Simulation summary

At the r2SCAN level, KSr15Ir8Ta8O48 [R3] shows a formation energy per atom of -2.64 eV per atom.

At the r²SCAN+rVV10 level, half-Heusler titanium cobalt antimonide shows a formation energy per atom of -0.67 eV per atom.